Computed values

r²SCAN+rVV10 predicts that orthorhombic Bi3Ba2(001) surface (Immm) (outermost layer Ba, subsurface 3 Bi) has a surface energy of 0.84 J/m².